* N2O adsorbed on Si(111), with one CH3 on each top Si atom, coverage 0.87 per nm², reacted: CH3N2O (with CH3 from the surface, on Si): rev-vdW-DF2//r²SCAN+rVV10 (remark: not checked against measurements; other products may be lower) adsorption energy of the reacted state relative to the gas-phase molecule (negative if exothermic) -0.41 eV
* XeF2 adsorbed on fluorinated monoclinic HfO2(001) with 7.6 bridging F per nm², coverage 0.95 per nm², reacted: split into Xe (unbound) and 2 × F (on Hf), 2 Xe-F bonds opened: ωB97M-V//r²SCAN+rVV10 (remark: not checked against measurements; one of several forms of this termination; the surface is metastable, as it has a lower form; other products may be lower) adsorption energy of the reacted state relative to the gas-phase molecule (negative if exothermic) -1.54 eV
* atomic H adsorbed on α-cristobalite SiO2(101) with 4.9 Si-CH3 per nm², coverage 0.61 per nm², reacted: CH4 (with CH3 from the surface, unbound): HSE06-D3//r²SCAN+rVV10 (remark: not checked against measurements; other products may be lower) adsorption energy of the reacted state relative to the gas-phase molecule (negative if exothermic) -0.58 eV
* SiMe3Cl adsorbed on bare anatase TiO2(101), coverage 0.86 per nm², reacted: split into SiC3H9 (on O) and Cl (on Ti), 1 Si-Cl bond opened: ωB97M-V//r²SCAN+rVV10 (remark: not checked against measurements; other products may be lower) adsorption energy of the reacted state relative to the gas-phase molecule (negative if exothermic) -1.34 eV
* Zr(NMe2)4 adsorbed on Si0.5Ge0.5(100), with OH on each dimer's Si and H on its Ge, on alternate sides of the row, coverage 0.82 per nm², reacted: ZrC8H25N4 (with H from the surface, on O): rev-vdW-DF2//r²SCAN+rVV10 (remark: not checked against measurements; one random arrangement of the alloy; other products may be lower) adsorption energy of the reacted state relative to the gas-phase molecule (negative if exothermic) -2.20 eV
* SiMe2Cl2 adsorbed on Ir(111), with a quarter layer of O in fcc hollows (2×2), coverage 0.98 per nm², reacted: split into SiC2H6Cl (on Ir and O) and Cl (on Ir), 1 Si-Cl bond opened: rev-vdW-DF2 (remark: not checked against measurements; other products may be lower) adsorption energy of the reacted state relative to the gas-phase molecule (negative if exothermic) -1.74 eV
* InMe2Cl adsorbed on bare Cu(111), coverage 1.14 per nm², reacted: split into InCH3 (on Cu), CH3 (on Cu) and Cl (on Cu), 1 In-C and 1 In-Cl bonds opened: vdW-DF2 (remark: the same calculation in r2SCAN+rVV10 missed its lab check; counts from the monomer, though the vapour can be largely dimers) adsorption energy of the reacted state relative to the gas-phase molecule (negative if exothermic) -0.72 eV
* HI(ads) on β-Si3N4(0001), surface termination 6.0 NH2/nm² + 6.0 NH/nm², coverage 0.67 per nm², reacted: split into I (unbound) and H (on N), 1 I-H bond opened: ωB97M-V//r²SCAN+rVV10 (remark: not checked against measurements; other products may be lower) adsorption energy of the reacted state relative to the gas-phase molecule (negative if exothermic) -1.18 eV
* ZrCl4 on the unpassivated, Ti-terminated (111) surface of TiN, coverage 1.08 per nm², reacted: split into ZrCl2 (on Ti) and 2 × Cl (on Ti), 2 Zr-Cl bonds opened: rev-vdW-DF2 (remark: the same calculation in r2SCAN+rVV10 missed its lab check; other products may be lower) adsorption energy of the reacted state relative to the gas-phase molecule (negative if exothermic) -5.65 eV
* Hf(NEt2)4 adsorbed on Mo(110), with half a layer of O in threefold hollows (2×1), coverage 0.55 per nm², reacted: split into HfC12H30N3 (on O) and C4H10N (on Mo), 1 Hf-N bond opened: rev-vdW-DF2 (remark: not checked against measurements; other products may be lower) adsorption energy of the reacted state relative to the gas-phase molecule (negative if exothermic) -1.85 eV
* SiH3Cl precursor or reactant on an unpassivated α-Al2O3(0001) surface, coverage 0.73 per nm², reacted: split into SiH3 (on O) and Cl (on Al), 1 Si-Cl bond opened: RPBE-D3//r²SCAN+rVV10 (remark: not checked against measurements; other products may be lower) adsorption energy of the reacted state relative to the gas-phase molecule (negative if exothermic) -1.83 eV
* SiH2Cl2/wurtzite ZnO(10-10) adsorption system, fluorinated surface with 11.9 fluorine atoms/nm², coverage 0.75 per nm², reacted: split into SiH2FCl (with F from the surface, unbound) and Cl (on Zn), 1 Si-Cl bond opened: HSE06-D3//r²SCAN+rVV10 (remark: not checked against measurements; the surface is metastable, as it has a lower form; other products may be lower) adsorption energy of the reacted state relative to the gas-phase molecule (negative if exothermic) -1.47 eV
* AlMe2Cl adsorbed on bare Ge(100), with buckled dimers (p(2×2)), coverage 0.78 per nm², reacted: split into AlCH3Cl (on Ge) and CH3 (on Ge), 1 Al-C bond opened: HSE06-D3//r²SCAN+rVV10 (remark: the same calculation in r2SCAN+rVV10 missed its lab check; counts from the monomer, though the vapour can be largely dimers; other products may be lower) adsorption energy of the reacted state relative to the gas-phase molecule (negative if exothermic) -2.03 eV
* MoO2Cl2 adsorbate on a hydroxylated Y2O3(111) surface (bixbyite structure) with a bridging OH coverage of 3.1 per nm², coverage 0.52 per nm², reacted: split into MoO2Cl (on O and Y) and Cl (on Y), 1 Mo-Cl bond opened: ωB97M-V//r²SCAN+rVV10 (remark: not checked against measurements; other products may be lower) adsorption energy of the reacted state relative to the gas-phase molecule (negative if exothermic) -3.37 eV
* MoCl5 over W(110) half covered by a (2×1) O adlayer in threefold hollows, coverage 0.88 per nm², reacted: split into MoCl4 (on O and W) and Cl (on W), 1 Mo-Cl bond opened: vdW-DF2 (remark: not checked against measurements; other products may be lower) adsorption energy of the reacted state relative to the gas-phase molecule (negative if exothermic) -2.48 eV
* HBr adsorbed on a bare AlN(10-10) slab, coverage 1.08 per nm², reacted: split into Br (on Al) and H (on N), 1 Br-H bond opened: ωB97M-V//r²SCAN+rVV10 (remark: not checked against measurements; other products may be lower) adsorption energy of the reacted state relative to the gas-phase molecule (negative if exothermic) -3.52 eV
* MoO2Cl2 adsorbate on a bare β-Ga2O3(010) slab, coverage 0.73 per nm², reacted: split into MoO2Cl (on Ga and O) and Cl (on Ga), 1 Mo-Cl bond opened: r²SCAN+rVV10 (remark: not checked against measurements; the surface is metastable, as it has a lower form; other products may be lower) adsorption energy of the reacted state relative to the gas-phase molecule (negative if exothermic) -4.30 eV
* HCl on clean Ru(10-10), coverage 1.09 per nm², reacted: split into Cl (on Ru) and H (on Ru), 1 Cl-H bond opened: vdW-DF2 (remark: the same calculation in r2SCAN+rVV10 missed its lab check) adsorption energy of the reacted state relative to the gas-phase molecule (negative if exothermic) -1.86 eV